DFT results

* HfZrO4 [Pc], F on O's site next to N on O's site, polar orthorhombic phase, Hf and Zr in alternate (001) planes, charge 0, on the O site with 2 Zr at 2.04 to 2.16 Å and 1 Hf at 2.13 Å and the O site with 2 Hf at 2.12 to 2.24 Å and 2 Zr at 2.15 to 2.26 Å: r²SCAN (remark: such values missed their lab check, which had only other elements) initial-state Zr 3d core-level binding energy shift relative to the pristine crystal for an atom 1.8 Å from the defect center -0.32 eV, initial-state Zr 3d core-level binding energy shift relative to the pristine crystal for an atom 2.7 Å from the defect center -0.24 eV, initial-state Zr 3d core-level binding energy shift relative to the pristine crystal for an atom 3.4 Å from the defect center 0.27 eV
* monoclinic zirconia [P21/c, no. 14], Pb-on-Zr substitution, q = -2: r²SCAN (remark: such values missed their lab check, which had only other elements) initial-state Zr 3d core-level binding energy shift relative to the pristine crystal for an atom 3.4 Å from the defect center -0.47 eV, mean Zr 3d BE shift vs. defect-free bulk in the initial-state approximation (2 atoms 3.5 Å from the defect centre, lower-valued of 2 groups at this distance) -0.45 eV, Zr 3d BE(defective) − BE(pristine), initial state only, 2-atom mean for the higher-valued of 2 kinds of site at 3.5 Å from the defect centre -0.33 eV, initial-state Zr 3d core-level shift (CLS) in binding energy vs. pristine bulk, mean over 2 atoms 3.6 Å from the defect centre -0.38 eV, initial-state Zr 3d core-level binding energy shift relative to the pristine crystal for an atom 4.0 Å from the defect center -0.51 eV